First-principles data

Ce_Zn-doped Zn2SnO4 (P4122) at 6.25% site fraction, 1.5×10²¹ Ce/cm³, ordered array of neutral impurities, 4 nearest-neighbor O, pure host's r2SCAN lattice, local symmetry 2, spin-orbit coupling neglected | HSE06 on r2SCAN geometries (remark: not checked against measurements) | theoretical mean energy of the majority-spin Ce f level in the gap (above the valence band edge) 2.23 eV | theoretical bottom of the majority-spin Ce f level in the gap (above the valence band edge) 2.23 eV | theoretical top of the majority-spin Ce f level in the gap (above the valence band edge) 2.24 eV | filling of the majority-spin Ce f level in the gap 100 % | share on Ce of the majority-spin Ce f level in the gap 98 %